rev-vdW-DF2 run on IrCl3 adsorbed on Si-precovered Ir(111) with 7.8 Si atoms per nm², surface cell area 1.03 nm² (remark: the surface itself rearranges; a pose with a barely broken bond is lower; an adsorbed state may be short-lived; it may split as it lands) finished: smallest bond length between Ir of the adsorbate and Si of the surface = 2.26 angstrom, smallest bond length between Cl of the adsorbate and Si of the surface = 2.25 angstrom, d_max(Ir-Cl) within the adsorbate = 2.42 angstrom
rev-vdW-DF2 run on atomic Ir adsorbed on Si-terminated IrSi(011) (axes b < a < c) precovered with 15.3 Si per nm², 1.57 nm² cell (remark: the surface itself rearranges; an adsorbed state may be short-lived; the layer is metastable) finished: smallest bond length between Ir of the adsorbate and Si of the surface = 2.33 angstrom